Simulation summary

At the HSE level, Cd incorporated on the Cu sublattice (CdCu) in RbCu4Se3 [P4/mmm] (1 of 16 replaced) shows a mean density of states in a window of roughly ±0.4 eV centred on E_F of 0.305 states/eV per atom.

According to GGA-PBEsol, Ga incorporated on the Ge sublattice (GaGe) in L12 Ni3Ge (doped with 12.5% gallium) has a mean density of states in a window of roughly ±0.4 eV centred on E_F of 0.780 states/eV per atom.

At the r²SCAN level, PtAg4 [I4/m] shows a mean density of states in a window of roughly ±0.4 eV centred on E_F of 0.265 states/eV per atom.

At the r²SCAN+SOC level, Pd2CuSn [P4/mmm] shows a mean density of states in a window of roughly ±0.4 eV centred on E_F of 0.387 states/eV per atom.